According to r2SCAN, Reuss's bound at 300 K, Ga2Mn6C (P4/mmm) has a Reuss bulk modulus at 300 K by r2SCAN of 93.1 GPa.
At the HSE06 hybrid DFT level, CuAlGeS4 (I-4) shows a volume of 20.8 Å³ per atom.